| Formula | Symmetry | Case | Theory | Remark | Result |
|---|---|---|---|---|---|
| trigonal Fe$_{2}$Co$_{3}$Ge | P-3m1 | neutral Co$_\text{Fe}$, calculated in a cell of 36 atoms | GAM | - | net magnetic moment of the simulation cell (spin only) 62.95 μB; largest on-site spin moment 3.025 μB |
| tetragonal HfNbMn$_{2}$ | P4/mmm | Zr$_\text{Nb}$, 1 out of 8 | DFT-PBEsol | doubtful | net magnetic moment of the simulation cell (spin only) 3.675 μB |
| tetragonal NiTa$_{2}$O$_{6}$ | P4$_{2}$/mnm | Zn$_\text{Ta}$, 1 out of 8 | DFT-PBEsol | - | net magnetic moment of the simulation cell (spin only) 5.003 μB; largest on-site spin moment 1.288 μB |
| beta-CuCNS | P6$_{3}$mc | Pb$_\text{Cu}$, 1 out of 8 | r²SCAN+rVV10 | - | net magnetic moment of the simulation cell (spin only) 1 μB; largest on-site spin moment 0.171 μB |
| rhombohedral CaBi$_{2}$TiO$_{6}$ | R3 | Zn$_\text{Bi}$ (3-fold site), 1 out of 6 | TASK | - | net magnetic moment of the simulation cell (spin only) 1 μB; largest on-site spin moment 0.224 μB |
| monoclinic ScGa$_{3}$Al$_{3}$N$_{7}$ | Cm | Cd$_\text{Al}$ (site 2 of 3), 1 out of 9 | DFT-r2SCAN | - | net magnetic moment of the simulation cell (spin only) 1 μB; largest on-site spin moment 0.436 μB |
| wurtzite MgTe | P6$_{3}$mc | Rh$_\text{Mg}$, 1 out of 18 | DFT-r2SCAN | - | net magnetic moment of the simulation cell (spin only) 3 μB; largest on-site spin moment 1.722 μB |
| tetragonal TiSiC$_{2}$ | P-4m2 | P$_\text{C}$, dopant: P, 6.25% | SOGGA | doubtful | net magnetic moment of the simulation cell (spin only) 0.467 μB; largest on-site spin moment 0.048 μB |
| orthorhombic RbAgZnS$_{2}$ | Cmme | neutral V$_\text{Zn}$, calculated in a cell of 40 atoms | DFT-r2SCAN | doubtful: the moment doesn't fit the electron count, so bands are partly filled on this k-mesh | net magnetic moment of the simulation cell (spin only) 1 μB; largest on-site spin moment 0.077 μB |
| monoclinic Sr$_{3}$Al$_{2}$As$_{4}$ | C2/c | Ni$_\text{Al}$, 1 out of 8 | r²SCAN+rVV10 | - | net magnetic moment of the simulation cell (spin only) 1 μB; largest on-site spin moment 0.863 μB |
| orthorhombic SiO$_{2}$ | Cmc2$_{1}$ | N$_\text{O}$ (site 2 of 5), 1 out of 16 | PBEsol+SOC | - | net magnetic moment of the simulation cell (spin only) 1 μB; largest on-site spin moment 0.538 μB; largest absolute orbital contribution to an atom's magnetic moment 0.005 μB |
| tetragonal CrPd$_{14}$Ag | P4/mmm | neutral V$_\text{Pd}$ (site 1 of 5), calculated in a cell of 32 atoms | HSEsol | doubtful | net magnetic moment of the simulation cell (spin only) 0.994 μB |
| GeSi4 | I-4m2 | neutral Si vacancy (site 2 of 5), 50-atom cell | AM05 | - | net magnetic moment of the simulation cell (spin only) 0.064 μB; largest on-site spin moment 0.004 μB |
| rhombohedral In$_{6}$AlN$_{7}$ | R3m | Ge$_\text{N}$ (site 5 of 7), dopant: Ge, 14.3% | r²SCAN+D3(BJ) | doubtful | net magnetic moment of the simulation cell (spin only) 0.156 μB; largest on-site spin moment 0.070 μB |
| trigonal In$_{3}$GaP$_{2}$Sb$_{2}$ | P3m1 | Sn$_\text{In}$ (next to 3 P and 1 Sb), dopant: Sn, 16.7% | PBE0 | doubtful | net magnetic moment of the simulation cell (spin only) 0.375 μB; largest on-site spin moment 0.110 μB |
| ilmenite-type ZnSiO3 | R-3 | In substituting for Zn, 1 in 8 | DFT-PBEsol | doubtful | net magnetic moment of the simulation cell (spin only) 0.407 μB; largest on-site spin moment 0.062 μB |
| Ba2In2O5 | Ima2 | Pb substituting for In (6-fold site), 1 in 8 | r²SCAN+rVV10 | doubtful | net magnetic moment of the simulation cell (spin only) 0.111 μB; largest on-site spin moment 0.021 μB |
| YFBr$_{2}$ | - | Te$_\text{Br}$ in a sheet, 1 out of 18 | DFT (LDA) | - | net magnetic moment of the simulation cell (spin only) 1 μB; largest on-site spin moment 0.875 μB |
| zircon-type YVO$_{4}$ | - | Pt$_\text{V}$, dopant: Pt, 25% | MS-B86bl | - | net magnetic moment of the simulation cell (spin only) 1 μB; largest on-site spin moment 0.442 μB |
| SnC2N2S2 | P-1 | As substituting for S (site 1 of 2), 1 in 8 | rVV10 | - | net magnetic moment of the simulation cell (spin only) 1 μB; largest on-site spin moment 0.176 μB |
| wolframite-type MgWO$_{4}$ | P2/c | Au$_\text{Mg}$, 1 out of 4 | vdW-DF2 | doubtful: the moment doesn't fit the electron count, so bands are partly filled on this k-mesh | net magnetic moment of the simulation cell (spin only) 0.736 μB; largest on-site spin moment 0.375 μB |
| In3GaSe2S2 | P3m1 | Sn substituting for In (site 4 of 6), 1 in 18 | r²SCAN+D3(BJ)-ATM | doubtful | net magnetic moment of the simulation cell (spin only) 0.333 μB; largest on-site spin moment 0.050 μB |
| orthorhombic perovskite SrHfO$_{3}$ | Pnma | Bi$_\text{Hf}$, 1 out of 8 | DFT-r2SCAN | doubtful: the moment doesn't fit the electron count, so bands are partly filled on this k-mesh | net magnetic moment of the simulation cell (spin only) 0.778 μB; largest on-site spin moment 0.138 μB |
| orthorhombic GdAlO$_{3}$ | Imma | F$_\text{O}$ (5-fold site), 1 out of 24 | DFT-PBEsol | - | net magnetic moment of the simulation cell (spin only) 55 μB; largest on-site spin moment 6.765 μB |
| wurtzite-stannite Cu$_{2}$ZnSnS$_{4}$ | - | Cl$_\text{S}$ (site 3 of 3), 1 out of 16 | DFT-PBEsol | - | net magnetic moment of the simulation cell (spin only) 0.980 μB; largest on-site spin moment 0.138 μB |
| In4Ga2P5As | Pm | neutral In vacancy (site 2 of 4), 24-atom cell | DFT-PBEsol | doubtful: the moment doesn't fit the electron count, so bands are partly filled on this k-mesh | net magnetic moment of the simulation cell (spin only) 0.695 μB; largest on-site spin moment 0.135 μB |
| CsTlZn2Sb2 | P-3m1 | neutral Zn vacancy, 24-atom cell | r²SCAN+rVV10 | doubtful: the moment doesn't fit the electron count, so bands are partly filled on this k-mesh | net magnetic moment of the simulation cell (spin only) 1.381 μB; largest on-site spin moment 0.143 μB |
| trigonal Sr$_{3}$As$_{2}$ | P-3m1 | Ge$_\text{As}$, 1 out of 12 | DFT (LDA) | doubtful | net magnetic moment of the simulation cell (spin only) 0.209 μB; largest on-site spin moment 0.108 μB |
| Ca$_{2}$MnBr$_{6}$ | - | neutral V$_\text{Br}$ (next to 3 Ca) in a sheet, calculated in a cell of 27 atoms | DFT-PBEsol | - | net magnetic moment of the simulation cell (spin only) 14 μB; largest on-site spin moment 4.315 μB |
| rhombohedral Y$_{2}$MnSnO$_{6}$ | R3 | neutral H$_\text{i}$, calculated in a cell of 40 atoms | rev-vdW-DF2+U | - | net magnetic moment of the simulation cell (spin only) 19 μB; largest on-site spin moment 4.626 μB |
| bixbyite In2O3 | Ia-3 | Au substituting for In (site 1 of 2), 1 in 16 | DFT-r2SCAN | - | net magnetic moment of the simulation cell (spin only) 2 μB; largest on-site spin moment 0.899 μB |
| rhombohedral La$_{2}$BiFeO$_{6}$ | R3 | neutral Cu$_\text{i}$, calculated in a cell of 30 atoms | r²SCAN+rVV10 | - | net magnetic moment of the simulation cell (spin only) 14 μB; largest on-site spin moment 4.035 μB |